Computed values

compound; space group; system; theory; result; expt.
wurtzite-stannite Cu2HgSiS4; -; -; Boltzmann equation in r2SCAN; "relative coherence contribution to the lattice thermal conductivity at 300 K (r2SCAN) 9.90 %; κL anisotropy (max/min) at 300 K from the r²SCAN phonon BTE 1.46; minimum principal component of κph(300 K) from the BTE at the r²SCAN level 1.18 W/(m·K); mode-averaged phonon linewidth normalized by frequency at 300 K with the r2SCAN meta-GGA 4.1 %; direction-averaged lattice contribution to the thermal conductivity at 300 K from Boltzmann transport theory at the r2SCAN level 1.47 W/(m·K)"; -
Ti3ON3; I-43m; -; r2SCAN, from the Fermi surface; mean plasma frequency 2.07 eV; -
Li12Mg6Ga; R-3; -; r2SCAN+rVV10; "shear modulus μ 14 GPa; Young's modulus 34 GPa"; -
Rb2Zn3S4; Ibam; -; r2SCAN meta-GGA; "shear modulus μ 17 GPa; Young's modulus 44 GPa"; -
Sr2Ga; C2/m; -; r2SCAN meta-GGA; "current spin polarization P (majority minus minority) 0.00 %; min. plasma freq. over all directions 1.66 eV; max. eigenvalue of the ωp tensor 2.38 eV; resistivity × mean free path (ρλ) 36.8 10⁻¹⁶ Ω m²; minimum ρλ over the transport axes 31.6 10⁻¹⁶ Ω m²; ρ × λ (worst-case axis) 51.0 10⁻¹⁶ Ω m²"; -
Mn2GaC MAX phase; P63/mmc; -; r2SCAN meta-GGA; volume 11.3 A^3/atom; -
half-Heusler ZrPdSn; -; -; r2SCAN meta-GGA; "ρ 8.18 g cm⁻³; energy relative to competing phases -164 meV atom⁻¹; E_coh per atom 5.21 eV atom⁻¹"; density = 8.32 g/cm³ (AgAsMg type, powder, X-ray density)
CdInSbTe; Pmn21; temperature: 300; r2SCAN meta-GGA; "lattice thermal conductivity along the most conductive direction at 300 K (BTE, r2SCAN) 5.46 W/(m·K); isotropic average of the lattice thermal conductivity tensor at 300 K without isotopic disorder (phonon Boltzmann equation, r2SCAN meta-GGA) 5.07 W/(m·K); τ_4ph⁻¹/τ_tot⁻¹ for heat-carrying modes (r2SCAN-BTE, T = 300 K) 19.8 %; Λ50 at 300 K (phonon BTE, r2SCAN) 194.0 nm; a-axis lattice thermal conductivity at 300 K (r2SCAN, phonon BTE) 5.46 W/(m·K); lattice contribution to the thermal conductivity along b at 300 K (Boltzmann transport, r2SCAN meta-GGA) 4.52 W/(m·K)"; -